Calculated properties

Ti2SiSb3 [P-4m2] by SevenNet-l3i5 (machine-learned potential) → VRH shear modulus G 40.36 GPa, Hill Young's modulus EH 105.3 GPa, C11 127.4 GPa, C12 91.01 GPa, C13 51.24 GPa, C33 167.1 GPa
YCu4Zn2 [I4/mmm] by PET-OMat-S (machine-learned potential) → VRH shear modulus G 36.01 GPa, Hill Young's modulus EH 96.60 GPa, C11 153.9 GPa, C12 90.91 GPa, C13 58.00 GPa, C33 192.2 GPa
tantalum diphosphide [P-1] by r2SCAN meta-GGA → VRH shear modulus G 122.8 GPa, Hill Young's modulus EH 297.6 GPa, maximum zone-centre vibrational frequency of the computational cell 457.4 cm^-1, νH 0.212, longitudinal acoustic velocity (polycrystalline average) 6.313 km/s, isotropic aggregate VS 3.815 km/s
AgInSn [Amm2] by PET-OMat-S (machine-learned potential) (remark: doubtful: it relaxed to a cell whose proportions differ from the given one's by over 8%) → VRH shear modulus G 12.80 GPa, Hill Young's modulus EH 35.12 GPa, νH 0.372, longitudinal acoustic velocity (polycrystalline average) 2.817 km/s, isotropic aggregate VS 1.273 km/s, θD from elastic constants 148.3 K
gallium orthovanadate [I-4] by r2SCAN meta-GGA → VRH shear modulus G 9.09 GPa, Hill Young's modulus EH 20.58 GPa, C11 31.84 GPa, C12 -15.81 GPa, C13 6.29 GPa
La2BCl [R-3m] by MACE-MPA-0 (machine-learned potential) → VRH shear modulus G 26.11 GPa, Hill Young's modulus EH 65.86 GPa, C11 81.57 GPa, C12 28.65 GPa, C13 28.56 GPa, C33 78.70 GPa
Be2Sn2BiSb3 [C2] by MACE-MPA-0 (machine-learned potential) → VRH shear modulus G 21.50 GPa, Hill Young's modulus EH 57.05 GPa, νH 0.327, longitudinal acoustic velocity (polycrystalline average) 3.751 km/s, isotropic aggregate VS 1.903 km/s, θD from elastic constants 206.7 K
BaRuP [P4/nmm] by MACE-MPA-0 (machine-learned potential) → VRH shear modulus G 16.99 GPa, Hill Young's modulus EH 43.85 GPa, C11 117.3 GPa, C12 40.93 GPa, C13 9.41 GPa, C33 32.57 GPa
In4GaPAs4 [R3m] by GGA-PBEsol → VRH shear modulus G 29.07 GPa, Hill Young's modulus EH 75.00 GPa, C11 102.9 GPa, C12 40.05 GPa, C13 33.85 GPa, C33 114.1 GPa
AgAl3 [Cmcm] by PET-OMAD-S (machine-learned potential) → VRH shear modulus G 30.71 GPa, Hill Young's modulus EH 82.62 GPa, νH 0.345, longitudinal acoustic velocity (polycrystalline average) 5.190 km/s, isotropic aggregate VS 2.523 km/s, θD from elastic constants 333.2 K
RbNa2CuO2 [Pnnm] by GGA-PBEsol → VRH shear modulus G 17.16 GPa, Hill Young's modulus EH 44.24 GPa, νH 0.289, longitudinal acoustic velocity (polycrystalline average) 4.045 km/s, isotropic aggregate VS 2.203 km/s
GaAl2N2P [Cm] by PET-MAD-S 1.6 (machine-learned potential) → VRH shear modulus G 87.37 GPa, Hill Young's modulus EH 219.9 GPa, νH 0.259, theoretical Vickers hardness (Hv, empirical model) 13.19 GPa, longitudinal acoustic velocity (polycrystalline average) 8.422 km/s, isotropic aggregate VS 4.805 km/s
Cs2MgCdAs2 [P-4m2] by PET-OMAD-S (machine-learned potential) → VRH shear modulus G 15.30 GPa, Hill Young's modulus EH 37.59 GPa, C11 56.66 GPa, C12 4.37 GPa, C13 14.81 GPa, C33 30.50 GPa
magnesium fluorotitanate [Fm-3m] by GGA-PBEsol → VRH shear modulus G 42.10 GPa, Hill Young's modulus EH 108.1 GPa, C11 205.2 GPa, C12 22.61 GPa, C44 23.58 GPa
CsAuMnTe2 [Cmme] by GGA-PBEsol (remark: not the ground state) → VRH shear modulus G 7.02 GPa, Hill Young's modulus EH 18.66 GPa, largest atomic spin magnetic moment 4.322 μB, νH 0.330, longitudinal acoustic velocity (polycrystalline average) 2.072 km/s, isotropic aggregate VS 1.045 km/s
Rb2AuCuTe2 [P-6m2] by GGA-PBEsol → VRH shear modulus G 15.68 GPa, Hill Young's modulus EH 40.38 GPa, C11 79.39 GPa, C12 45.78 GPa, C13 11.27 GPa, C33 33.52 GPa
Cs2SiCl5I [I4mm] by N12 → VRH shear modulus G 4.80 GPa, Hill Young's modulus EH 11.89 GPa, C11 16.93 GPa, C12 4.39 GPa, C13 4.07 GPa
Cu4SiGeS4Te2 [Cm] by MACE-MPA-0 (machine-learned potential) → VRH shear modulus G 23.32 GPa, Hill Young's modulus EH 61.35 GPa, maximum zone-centre vibrational frequency of the computational cell 422.2 cm^-1, excess enthalpy over a mechanical mixture of Imm2 Cu2GeS2Te and Imm2 Cu2SiS2Te 1.985 meV atom⁻¹, νH 0.315, longitudinal acoustic velocity (polycrystalline average) 4.227 km/s
La3AuCu2 [P4/mmm] by PET-OMAD-S (machine-learned potential) → VRH shear modulus G 13.27 GPa, Hill Young's modulus EH 37.27 GPa, C11 78.55 GPa, C12 58.68 GPa, C13 58.80 GPa, C33 75.21 GPa
YAgS2 [P2/m] by PET-OMAD-S (machine-learned potential) → VRH shear modulus G 18.36 GPa, Hill Young's modulus EH 49.85 GPa, νH 0.358, longitudinal acoustic velocity (polycrystalline average) 4.138 km/s, isotropic aggregate VS 1.948 km/s, θD from elastic constants 231.6 K
KBC [P-6m2] by GGA-PBEsol → VRH shear modulus G 98.85 GPa, Hill Young's modulus EH 234.9 GPa, C11 389.6 GPa, C12 69.24 GPa, C13 -0.15 GPa, C33 255.3 GPa
Ga2PAs [P2_1/m] by r2SCAN meta-GGA → VRH shear modulus G 51.89 GPa, Hill Young's modulus EH 125.9 GPa, νH 0.213, theoretical Vickers hardness (Hv, empirical model) 7.835 GPa, longitudinal acoustic velocity (polycrystalline average) 5.505 km/s
Sr2Pd [Fm-3m] by GGA-PBEsol → VRH shear modulus G 11.38 GPa, Hill Young's modulus EH 30.37 GPa, C11 73.28 GPa, C12 9.11 GPa, C44 4.69 GPa, νH 0.334
CaCN2 [R-3m] by PET-OMAD-S (machine-learned potential) → VRH shear modulus G 15.74 GPa, Hill Young's modulus EH 43.97 GPa, maximum zone-centre vibrational frequency of the computational cell 2043 cm^-1, νH 0.397
ZrNbV2N4 [Pmm2] by PET-OMat-S (machine-learned potential) → VRH shear modulus G 150.4 GPa, Hill Young's modulus EH 383.7 GPa, νH 0.276, longitudinal acoustic velocity (polycrystalline average) 8.291 km/s, isotropic aggregate VS 4.613 km/s, θD from elastic constants 708.8 K
BaSrZn2SiGa [P3m1] by PET-MAD-S 1.6 (machine-learned potential) → VRH shear modulus G 26.85 GPa, Hill Young's modulus EH 67.32 GPa, C11 86.09 GPa, C12 29.66 GPa, C13 29.68 GPa, C33 63.89 GPa
CaZrPbO5 [P-1] by SevenNet-l3i5 (machine-learned potential) → VRH shear modulus G 43.65 GPa, Hill Young's modulus EH 116.7 GPa, maximum zone-centre vibrational frequency of the computational cell 675.7 cm^-1, νH 0.336, longitudinal acoustic velocity (polycrystalline average) 5.464 km/s, isotropic aggregate VS 2.714 km/s
Hf2SiS6 [P-31m] by rev-vdW-DF2 → VRH shear modulus G 21.81 GPa, Hill Young's modulus EH 54.98 GPa, maximum zone-centre vibrational frequency of the computational cell 379.6 cm^-1, excess enthalpy over a mechanical mixture of P-3m1 SiS2 and P-3m1 HfS2 91.08 meV atom⁻¹, νH 0.261
Li2GeMoN4 [I-4] by GGA-PBEsol → VRH shear modulus G 52.08 GPa, Hill Young's modulus EH 130.3 GPa, C11 129.3 GPa, C12 43.61 GPa, C13 74.98 GPa
HfTaW2C4 [Cmmm] by SevenNet-l3i5 (machine-learned potential) → VRH shear modulus G 96.60 GPa, Hill Young's modulus EH 262.3 GPa, νH 0.358, longitudinal acoustic velocity (polycrystalline average) 5.516 km/s, isotropic aggregate VS 2.595 km/s, θD from elastic constants 388.5 K
Zr2TiNi [P4/mmm] by PET-OMat-S (machine-learned potential) → VRH shear modulus G 36.69 GPa, Hill Young's modulus EH 99.21 GPa, C11 162.0 GPa, C12 79.90 GPa, C13 98.31 GPa, C33 130.8 GPa
ZrTaMo2 [Fm-3m] by PET-OMAD-S (machine-learned potential) → VRH shear modulus G 29.11 GPa, Hill Young's modulus EH 82.68 GPa, C11 239.7 GPa, C12 139.6 GPa, C44 19.92 GPa, νH 0.420